First-principles data

Calculations on Pd_4 cluster adsorbed on Cu(111) (unreacted with the surface) with r2SCAN+rVV10 (remark: this method missed its lab check; a larger cell may hold a lower, longer shape) yield an energy of the heaped or upright form less the flat-lying form of 1.54 eV.

With B2GP-PLYP-D3(BJ)//ωB97X-D3(BJ), we obtain for the process e⁻ + GeCl2(NH2)2 → GeCl2(NH2) + NH2⁻ (dissociative attachment, gas phase) (remark: not checked against measurements) a thermodynamic energy threshold E_thr at 0 K of 2.97 eV.

Calculations on the aqueous cleavage of the Si-O bond of Si(OH)2-O in the ring Si(OH)2O(Si(OH)2O)2 (a cluster model of strained SiO2) by HF with H3O⁺ (associative mechanism, 3 additional explicit waters, preformed etchant complex at 1 mol/L) with LC-ωPBE-D3(BJ)/SMD//B3LYP-D4 (remark: this method missed its lab check) yield a ΔG_RC relative to isolated reactants (T = 25 °C) of 19.2 kJ/mol, a Gibbs free energy of the first transition state (Si-F bond formation and H transfer) relative to the separated reactants at 25 °C of 53.5 kJ/mol, a relative Gibbs energy of intermediate 1 (adduct, 25 °C, separated reactants = 0) of 37.3 kJ/mol, a relative Gibbs energy of the adduct INT2 (25 °C, separated reactants as zero) of 42.9 kJ/mol, a ΔG(TS3, Si–O cleavage) vs. separated reactants at 25 °C of 43.9 kJ/mol and a G(product complex) − G(separated reactants) at 25 °C of 6.1 kJ/mol.

Calculations on the reaction HfCl4 → HfCl3* + Cl* at a full inhibitor layer of (dimethylamino)trimethylsilane (bound by SiMe3(NMe2) → SiC5H14N* + ½ H2; 0.9 per nm²) on bare NiSi(010), in the setting Pnma, whose b is the shortest axis (1.13 nm² cell, gas at 10 Pa) with transition-state theory on optB88-vdW//r2SCAN+rVV10 (remark: not checked against measurements; the product can fall back, so it assumes a further step that takes 1 s; the slab has a lower form; with estimated vibrations) yield a base-10 logarithm of the per-site net rate in s⁻¹ at 150 °C, assuming no competing reactions of 0.1, a base-10 logarithm of the per-site net rate in s⁻¹ at 250 °C, assuming no competing reactions of -0.2 and a base-10 logarithm of the per-site net rate in s⁻¹ at 350 °C, assuming no competing reactions of -2.1.

With DFT-r2SCAN, we obtain for Cl at the Σ7 (321)[-111] symmetric tilt grain boundary in fcc Ir (1.21 solute atoms per nm²) (remark: this method missed its lab check) a most negative segregation energy among the sites, from the most stable site in bulk Ir (negative = attractive) of -2.24 eV.

With RPBE//rev-vdW-DF2, we obtain for the reaction BOCH(CH2N(CH3)2)(CH3)* → dmap* + B* on Ni(111) (dmap: 1-dimethylamino-2-propoxide) an E_a from the adsorbed reactant of 2.63 eV.

Calculations on surface decomposition of SiH3Br* to SiH2Br* + H* on the Si termination of Mo3Si(110) with optB88-vdW//rev-vdW-DF2 (remark: the same calculation in rev-vdW-DF2 missed its lab check; it probably has a faster way to split; the top lies below the separated reactants or products) yield an E_a from the adsorbed reactant of 0.16 eV and a transition-state level on the energy profile, with the gas-phase reactant as zero of -1.34 eV.

Calculations on Au_ad on free-standing ML 2H-WSe2 with DFT-HSE06 (remark: not checked against measurements) yield a binding energy of the free neutral atom to the sheet (positive if bound) of 0.41 eV.